DFT results

B3LYP-D4/C-PCM gives the fourth intermediate in the aqueous cleavage of the Si-O bond of SiF3-OSi(OH)3 (a cluster model of SiO2) by H2PO4⁻ (3 further explicit waters, etchant at 1 mol/L, associative path; at this point: adduct) a distance between the central Si and the leaving O of 1.930 Å.
transition-state theory on r2SCAN+rVV10 gives the reaction O-[C2H6ClSi]* + Ru(EtCp)2 → O-Ru(EtCp)* + [C2H6ClSi]EtCp (Ru(EtCp)2 = bis(ethylcyclopentadienyl)ruthenium) at a full inhibitor layer of dichlorodimethylsilane (bound by SiMe2Cl2 + H* → SiC2H6Cl* + HCl; 2.8 per nm²), less one molecule per cell, on non-crystalline SiO2 with 4.1 surface OH groups per square nanometer (1.45 nm² supercell, gas pressure 10 Pa) (remark: not checked against measurements; from a constrained structure, not a true saddle; one patch of a glass that a learned potential made; the slab has a lower form; with estimated vibrations) a log10 of the frequency factor for reaction of the adsorbed molecule in s⁻¹ at 250 °C of 11.1 and a log10[k(250 °C)/s⁻¹] for the adsorbed precursor state reacting of -17.3.
HSE06 on r2SCAN+rVV10 geometries gives layered hexagonal (held flat) GaN with Sc on 25% of the cation sites, with the dopants confined to every second basal plane (stress-free, Ga36Sc12N48 cell) (remark: not checked against measurements) a valence-band-edge shift from the wurtzite phase, referenced to the anions of 0.83 eV and a conduction band edge position relative to the wurtzite conduction band edge, aligned at the anions of -0.44 eV.
detailed balance with unit sticking on optB88-vdW//rev-vdW-DF2 gives CH3C(CH2)CH3 adsorbed on N-terminated ε-TaN(10-11) (remark: the same calculation in rev-vdW-DF2 missed its lab check on binding energies) a log10 of the desorption rate constant in s⁻¹ at 200 °C of -1.7, a log10 of the desorption rate constant in s⁻¹ at 300 °C of 1.7 and a log10 of the desorption rate constant in s⁻¹ at 400 °C of 4.1.
ωB97M-V//ωB97X-D3(BJ) predicts that e + SnHCl → Cl + SnH+ + 2e (dissociative ionization, gas phase) (remark: not checked against measurements) has a thermochemical threshold at 0 K of 11.11 eV.
PBEsol predicts that a symmetric Σ5 [001] tilt grain boundary on the (310) plane of CsCl-type NiAl containing Ni in place of Al (areal solute density 1.29 atoms/nm²) (remark: not checked against measurements) has a ΔE_seg, most stable site, referenced to the like site in bulk NiAl (negative for binding) of -0.60 eV.
RPBE predicts that potassium solute at the Σ7 CSL symmetric tilt boundary (321)[-111] in fcc gold (one segregated atom for every 0.95 nm² of boundary) (remark: only its sign in r2SCAN was checked against measurements) has a Rice-Wang ΔW_sep per solute, most favorable free-surface site on either side of the fracture (< 0 embrittling) of -1.58 eV.
r²SCAN predicts that the Sb_Si substitutional defect at the coincidence-site-lattice interface of Si-terminated CoSi2(111) and Ru(0001) (occupying the Si lattice site 2.5 Å from the boundary plane, 0.86 nm² of interface per impurity atom, 7:13 surface cell coincidence, in-plane misorientation 5.2°, Ru slab strained by 2% and 2%) (remark: not checked against measurements; an idealized interface, with no sites tried inside the Ru) has a segregation energy from substitutional solution in the CoSi2 bulk (negative when the solute is bound) of 0.43 eV.
transition-state theory on RPBE//r2SCAN+rVV10 predicts that the reaction SiH3* → SiH2* + H* (decomposition of an adsorbed fragment; the group's H moves to a surface Si atom that is three or more bonds from its site, and its Si atom bonds to a surface Si atom that is two bonds from its site) at the two atoms of one dimer (Si-SiH3 and Si-H) on otherwise clean Si(001)-2×1 with its in-plane lattice constant strained by +1.5% (2.44 nm² surface cell) (remark: r2SCAN+rVV10 missed its lab check on barriers; a bare dimer is flat rather than buckled in some state; a lower path may exist; a spin crossing wasn't calculated; on this stretched face a flat dimer may be lower) has a log₁₀ of the first-order rate constant for barrier crossing at 400 °C, in s⁻¹ of 4.7, a log₁₀ of the first-order rate constant for barrier crossing at 600 °C, in s⁻¹ of 6.5, a log₁₀ of the first-order rate constant for barrier crossing at 800 °C, in s⁻¹ of 7.7 and a log₁₀ of the first-order rate constant for barrier crossing at 1000 °C, in s⁻¹ of 8.5.
B3LYP-D4/C-PCM with no outer waters predicts that aqueous [AuCl2(OH)(H2O)] (square planar, singlet) has a highest harmonic vibrational frequency of 3742 cm-1.
ωB97M-V//ωB97X-D3(BJ) gives the gas-phase dissociative ionization e⁻ + AlCl2(SMe) → AlCl(SMe)⁺ + Cl + 2 e⁻ (remark: not checked against measurements) a thermochemical threshold at 0 K of 12.21 eV.
HSE06 on r2SCAN geometries gives a Ga atom (neighbours O at 1.82, 1.88 and 1.88 Å; nearest metal Zn at 2.84 Å; 1.64 Å from the defect) with the most spin in its sphere at an O vacancy (charge +1; the missing O was bonded to 1 Ga and 3 Zn; nearest metals Ga at 1.6 Å, Zn at 2.0 Å, Zn at 2.7 Å, Zn at 2.8 Å and Ga at 3.6 Å) in InGaZnO4 in the amorphous state (remark: a learned potential made the glass; this form is never the stable one in HSE06) a site-projected s spin magnetisation (PAW sphere) of 0.107 electrons, a p component of the local spin magnetization in the PAW sphere of 0.132 electrons and an atomic d spin population ρd within the PAW radius of 0.005 electrons.
rev-vdW-DF2 predicts that N(CH3)2-covered Mo(110) (surface cell area 1.12 nm²) has an eΦ at an adsorbate coverage of 0.9 per nm² of 4.25 eV, a Bader net charge per adsorbed species (mean) at 0.9/nm² of -0.52 e, an eΦ at an adsorbate coverage of 1.8 per nm² of 3.81 eV, a Bader net charge per adsorbed species (mean) at 1.8/nm² of -0.54 e, an eΦ at an adsorbate coverage of 2.7 per nm² of 3.48 eV and a Bader net charge per adsorbed species (mean) at 2.7/nm² of -0.56 e.
rev-vdW-DF2 gives solid Al2(C7H17N2)2H4 (C7H17N2 has SMILES CN(C)CC(C)(C)C[NH-]) (hypothetical molecular crystal, P21/c, primitive cell containing 2 f.u., structure prototype: the Ga analog) a density ρ of 1.079 g/cm3 and a unit cell dimension along the unique axis of 6.078 Å.
PBEsol (partly with r2SCAN force constants) + T-matrix and Boltzmann transport predicts that Pb on Si's site in 4H-SiC (P63mc) (4H polytype, hexagonal (h) Si site, neutral, 1e20 defects/cm³, 300 K, relaxation-time approximation) (remark: the same calculation in r2SCAN missed its lab check; from a small supercell, whose images affect the defect strongly) has an upper cutoff frequency for 50% of the cumulative phonon thermal conductivity of 6.5 THz and a phonon MFP Λ at κ_cum/κL = 50% of 77 nm.
B2GP-PLYP-D3(BJ)//ωB97X-D3(BJ) gives the gas-phase dissociative electron attachment e⁻ + MgCp(SH) → MgCp + SH⁻ (remark: not checked against measurements) a thermochemical threshold at 0 K of 1.42 eV.
B3LYP-D4/C-PCM predicts that the first transition state in the aqueous cleavage of the Si-H bond of SiH(SiH3)2-H (a cluster model of silicon) by OH⁻ (6 further explicit waters, etchant at 1 mol/L, associative path; at this point: Si-O forms) has a distance between the central Si and the leaving H of 1.541 Å, an imaginary frequency magnitude of 107 cm-1, a length of the partially formed Si-O bond of 2.241 Å and an angle between the forming bond and the leaving-group bond of 178 degrees.
LAK on r2SCAN geometries predicts that an In atom (neighbours O at 2.13, 2.13, 2.17, 2.21 and 2.23 Å; H at 1.87 Å; nearest metal Ga at 3.12 Å; 1.87 Å from the defect) at interstitial H (charge 0; as H on metal; nearest metals Zn at 1.7 Å, In at 1.9 Å, In at 2.8 Å, Zn at 2.9 Å and Zn at 3.0 Å) in amorphous 3:1:2 indium-gallium-zinc oxide (remark: a learned potential made the glass; the structure isn't a minimum in HSE06; this form is never the stable one in HSE06) has a site-projected s spin magnetisation (PAW sphere) of 0.000 electrons, a p component of the local spin magnetization in the PAW sphere of 0.009 electrons and an atomic d spin population ρd within the PAW radius of 0.015 electrons.
transition-state theory on ωB97M-V//PBE0-D3(BJ) predicts that the gas-phase reaction GeH3(OMe) → GeH2 + MeOH (remark: not checked against measurements) has a log10 of the high-pressure-limit unimolecular rate constant k∞ in s⁻¹ at 200 °C of -12.6, a log10 of the high-pressure-limit unimolecular rate constant k∞ in s⁻¹ at 300 °C of -8.0 and a log10 of the high-pressure-limit unimolecular rate constant k∞ in s⁻¹ at 400 °C of -4.8.
TASK predicts that interstitial-type O defect near the boundary of non-crystalline HfO2 on non-crystalline In3GaZn2O8 (1.0 Å into the amorphous HfO2 from interface 1, bonded to 1 In + 2 O at charge +2, bonded to 1 Hf + 1 In + 1 Zn at charge -2) (remark: one site in one model; the glass itself may hold the carrier; the same calculation in HSE06 missed its lab check) has a +1/0 CTL referenced to the VBM of amorphous In3GaZn2O8 of 0.22 eV and a 0/-2 CTL referenced to the VBM of amorphous In3GaZn2O8 of 0.49 eV.
r²SCAN gives interstitial O at the coincidence interface of Al3Sc(111) with N-terminated TiN(111) (one solute atom per 0.87 nm², matched at 1:4 surface cells, rotated by 0°, TiN strained by -3.4% and -3.4%) (remark: not checked against measurements; an idealized interface, with no sites tried inside the TiN; the fracture surfaces are metastable; the conductor would break within itself first) a surface segregation energy of an interstitial solute from bulk Al3Sc onto the Al3Sc fracture surface (< 0 when bound) of -1.69 eV.
r2SCAN+rVV10 predicts that aluminum-doped HfO2, monoclinic P21/c polymorph, 6.25% cation-site substitution, 1.56% of O sites vacant as compensation (epitaxial constraint: polar phase (111), biaxial strain +1%, orientation of lowest energy for this phase, 1 SQS, Hf30Al2O63) (remark: not checked against measurements; the monoclinic phase is strongly distorted) has an energy difference from the polar Pca2_1 film, E − E_film(Pca2_1) of 31.1 meV per formula unit.
DD-RSH-CAM predicts that a tin substitutional on niobium (Sn_Nb) in ferroelectric lithium metaniobate (R3c) (remark: a charge may not be stable; this method missed its lab check) has a (3+/0) transition level above the valence band of 1.97 eV, a (3+/0) transition level below the conduction band of 4.32 eV, a (0/1−) acceptor level above the valence band of 2.01 eV, a (0/1−) acceptor level below the conduction band of 4.28 eV, a (1−/2−) double acceptor level above the valence band of 5.67 eV and a (1−/2−) double acceptor level below the conduction band of 0.62 eV.
HSE06 + Boltzmann transport with a constant relaxation time predicts that low-temperature Ir2LaSi2 (at the r2SCAN equilibrium geometry) (remark: the same calculation in r2SCAN missed its lab check on Hall coefficients for a constant mean free path; so anisotropic that a polycrystal's value can lie far from the mean) has a low-field Hall coefficient R0 for H ∥ a at T = 295 K of 4.43 ×10⁻¹⁰ m³/C, a low-field ordinary Hall coefficient RH at 295 K for B ∥ c of 2.96 ×10⁻¹⁰ m³/C and a low-field ordinary Hall constant at 295 K, averaged over field directions (positive if hole-like) of 3.94 ×10⁻¹⁰ m³/C.